Computed values

Compound; Symmetry; Case; Functional; Remark; Result
cubic CaF2; Fm-3m, cubic; cleavage on the (110) plane, fluorite-type structure, cut between atomic planes 1.92 Å apart, with Ca and F outermost on both sides; r²SCAN; -; "normal traction Tn at rigid opening δ = 1.05 Å 8.69 GPa; normal traction Tn at rigid opening δ = 1.4 Å 5.86 GPa; normal traction Tn at rigid opening δ = 1.9 Å 3.24 GPa; normal traction Tn at rigid opening δ = 2.6 Å 1.19 GPa; normal traction Tn at rigid opening δ = 3.6 Å 0.12 GPa"
H interstitial in amorphous InGaZnO4 (cooling rate 3 K/ps); -; 168-atom sample no. 5; HSE06 (relaxed in HSE06); "a learned potential made the glass; the activation energy is too high, to judge by measurements; the highest saddle's energy is only estimated"; minimax barrier for long-range diffusion starting at the lowest-energy site, charge state +1 1.14 eV
tetragonal WSi2; I4/mmm, tetragonal; Ru at an interstitial site; RPBE on r²SCAN geometries; "not checked against measurements; may not be converged with the cell's size"; impurity formation energy of Ru with μ_Ru = E_bulk(Ru) 4.93 eV
(0001) surface of β-Si3N4 bearing 6.0 NH2 and 6.0 NH per square nanometer; -; "band of the bend of NH bonded to two Si (the highest in wavenumber of 4 such; one mode per cell) at the reacting site before the step N-HfCl3* + NH3 → N-HfCl2(NH2)* + HCl (earlier: HfCl4 binds at N-H and loses Cl as HCl), 1.5 nm² cell"; r²SCAN+rVV10; not checked against measurements; IR intensity per cell with the field normal to the surface 7.7 km/mol
isolated neutral Pd–Ag diatomic system; -; lowest electronic state found, relative to the separate atoms; scalar-relativistic LDA; not checked against measurements; "pair potential V(r) at r = 0.35 Å 8465.6 eV; pair potential V(r) at r = 0.4 Å 5804.6 eV; pair potential V(r) at r = 0.45 Å 4157.1 eV; pair potential V(r) at r = 0.5 Å 3078.5 eV; pair potential V(r) at r = 0.6 Å 1753.2 eV; pair potential V(r) at r = 0.7 Å 1000.2 eV"
LaF3(0001) surface; -; reaction La(acnac)* + 2 F* → La vacancy + LaF2(acnac)(g) (acnac = 4-iminopent-2-en-2-olate) at a top La atom (originally bonded to 9 F), 1.33 nm² cell; rev-vdW-DF2//r²SCAN+rVV10; not checked against measurements; E_des of the etch product 5.04 eV
polar orthorhombic (Pca21) ZrO2 with Ba on 3.12% of the cation sites and Ta on 6.25% of the cation sites; -; stress-free, one quasi-random Zr29Ta2BaO64 cell; r²SCAN+rVV10; -; "average effective coordination number of Ta 6.7; mean bond length at Ta sites 2.050 Å; average effective coordination number of Zr 6.7; mean bond length at Zr sites 2.146 Å; average effective coordination number of Ba 7.0; mean bond length at Ba sites 2.497 Å"
SiO2 on Si0.75Ge0.25(001) strained to Si; -; Si dangling bond (backed by two Si and one Ge, a model of the Pb1 centre) near the interface, 1.0 Å into the Si0.75Ge0.25 from interface 1, total charge 0, reaction: Si• + H2O → Si-OH + H; LC-ωPBE; "one path at one site in one model; the released atom ends up bonded, not free; not checked against measurements"; "energy of the initial state with respect to the neutral dangling bond plus free H2O -0.09 eV; relative energy of the transition state (zero: separated neutral dangling bond and H2O gas molecule) 1.94 eV; final-state energy relative to the isolated neutral dangling bond and gas-phase H2O -0.13 eV"